| Formula | Space group | Functional | Remark | Formation energy [eV/atom] |
|---|---|---|---|---|
| PtTi3S6Se2 | #156 | rev-vdW-DF2 | - | -1.14 |
| Ag2GeSiTe4 | #39 | MACE-MPA-0 (machine-learned potential) | - | -0.04 |
| GaCoPt | #12 | DFT-r2SCAN | doubtful: it includes the strain energy of another functional's geometry | -0.36 |
| HfSbS4 | #12 | rev-vdW-DF2 | - | -0.97 |